trigonal Hf₄SnS₉Te [No. 156]; HSE06+D3(BJ); calculated band gap: 0.00 eV
In4Ga2N5As [P3m1]; r2SCAN+rVV10; volume: 15.9 Å^3/atom
orthorhombic TiZr₂C₂ [No. 71], +2% (001) biaxial strain; DFT (PBEsol); N(E) within ~0.2 eV of E_F: 0.511 states/eV per atom; total energy per atom referenced to zero strain: 14.44 meV atom⁻¹; average in-plane stress (tensile positive): 7.946 GPa
tetragonal In₄BP₅ [No. 119]; LAK; volume: 23.4 Å^3/atom
VCo [Pm-3m]; r2SCAN meta-GGA; calculated band gap: 0.00 eV
triclinic CaZrSiGeO₇ [No. 1], -2.4% (001) biaxial strain; HSEsol; calculated band gap: 6.37 eV
orthorhombic Ti₃NbRu₃Co [No. 38]; BEEF-vdW (remark: doubtful: it includes the strain energy of another functional's geometry); formation energy from the elements: -0.53 eV/atom
FeIr2Al4 [I4/mmm], on the lattice of FeCo2Al4; PBEsol+SOC; N(E) within ~0.2 eV of E_F: 0.255 states/eV per atom; largest atomic spin magnetic moment: 0.000 μ_B